DFT results

[r2SCAN with HSE06 band edges] strontium nitride fluoride (Fd-3m, no. 227), H interstitial (H_i), optimal growth conditions for forming the defect: formation energy with Fermi level at valence band top (charge +1) = -1.14 eV, formation energy with Fermi level at valence band top (charge -1) = 1.75 eV
[r2SCAN] FeIrO6Zn (P-31c, no. 163): cohesive energy with spin-orbit coupling = 4.39 eV/atom
[HSE06] BiInS3 (P21/m, no. 11), native Bi interstitial (Bi_i): transition level above valence band (+3/+1) = 1.61 eV, transition level below conduction band (+3/+1) = 0.36 eV
[r2SCAN] Si2N2O (Cmc21), B on Si's site next to B on Si's site: transition level above valence band (-1/-2) = 1.93 eV
[PBE0] ferroelectric orthorhombic hafnium oxide, Ta-Sr pair (Ta_Hf–Sr_Hf) (remark: some electrons of Sr_Hf–Ta_Hf(-4) may be the host's own; some electrons of Sr_Hf–Ta_Hf(-5) may be the host's own; Sr_Hf–Ta_Hf(-5) may not be converged): transition level above valence band (-4/-5) = 6.10 eV
[HSE06] ferruccite (NaBF4) (Cmcm), (010) surface, ending in 2 F over NaB, from the bulk band edges: ionization energy = 11.1 eV
[r2SCAN+rVV10] silicon diselenide (P21/c, no. 14), (100) face, top layer Se, then Se and Si, from the bulk band edges: electron affinity = 3.6 eV
[r2SCAN] Ca2O7Ru2 (Fd-3m, no. 227), neutral Ru-site vacancy (V_Ru), Ru-rich: defect formation energy = 7.3 eV
[r2SCAN] Ba4O10PtTi2 (Cmce, no. 64), (100) face, top layer a half layer of O, then 2 O and Ba4PtTi2O4, from the bulk band edges: electron affinity = 2.7 eV
[r2SCAN+rVV10 with HSE06 band edges] Be2MgTe3 (Cc, no. 9), H interstitial (H_i): transition level above valence band (+1/-1) = 0.89 eV, transition level below conduction band (+1/-1) = 1.87 eV
[r2SCAN] ThP2 (Pnma): energy of formation = -1.2 eV/atom
[r2SCAN] AlH6La (R-3m, no. 166), (10-10) face, top layer H, then 2 H and LaAl: filled surface states above valence top = 0.25 eV, tensile surface stress averaged over directions = 0.8 N/m
[r2SCAN+rVV10] Au2BaSb2 (P21/m, no. 11), (100) face, top layer Sb, then BaAuSb: surface energy = 0.7 J/m2
[r2SCAN] antiperovskite InNTi3, Co in dilute solid solution (remark: it replaces In): heat of solution at saturation = 0.61 eV, change of volume = -9.0 Å³ per solute atom, solute moment = 1.8 μB
[r2SCAN with HSE06 band edges] pseudowollastonite (calcium metasilicate) (C2/c, no. 15), Dy on the Ca site (Dy_Ca), 4e site, x = 0, y = 0.0, z = 0.25, in the growth limit that most favours the defect: formation energy with Fermi level in mid gap = -0.94 eV
[r2SCAN+U+rVV10] Cl2FTi (Immm, no. 71): energy above hull = 0.0 meV/atom, density = 2.82 g/cm³
[r2SCAN with HSE06 band edges] orthorhombic O5TiY2, Mg on the Y site (Mg_Y), growth environment most conducive to this defect, lattice site 4c (0.12, 0.25, 0.22): formation energy with Fermi level in mid gap = 0.99 eV
[r2SCAN] strontium tellurite (P21/c, no. 14), neutral O-site vacancy (V_O), lattice site 4e, (x, y, z) = (0.22, 0.03, 0.94), at the O-rich chemical potential: defect formation energy = 3.1 eV
[r2SCAN with HSE06 band edges] CaMgSe2 (R-3m), Se vacancy, in the growth that favours it most (remark: further charges may be stable): formation energy with Fermi level at valence band top (charge +2) = -2.10 eV, formation energy with Fermi level at valence band top (charge +1) = -0.41 eV, formation energy with Fermi level at valence band top (charge 0) = 1.98 eV
[r2SCAN] S4V5 (I4/m, no. 87), (110) face, top layer S, then V: surface energy = 0.7 J/m2
[r2SCAN] Heusler Fe2SiTi, (111) face, top layer Ti, then Fe, from the bulk band edges: ionization energy = 3.3 eV
[HSE06] beta-gallium oxide, Ti-N pair (Ti_Ga–N_O) (remark: at or just beyond a band edge in HSE06): transition level above valence band (0/-1) = 4.20 eV, transition level below conduction band (0/-1) = -0.02 eV
[HSE06] C2Cs2Pt (P-3m1, no. 164), P on the C site (P_C): transition level above valence band (+1/0) = 1.07 eV, transition level below conduction band (+1/0) = 0.86 eV, transition level above valence band (0/-1) = 1.81 eV, transition level below conduction band (0/-1) = 0.12 eV
[HSE06] Sr3SbBO3 (P63/mmc), Sb on O's site: transition level above valence band (0/-1) = 1.89 eV, transition level below conduction band (0/-1) = 1.03 eV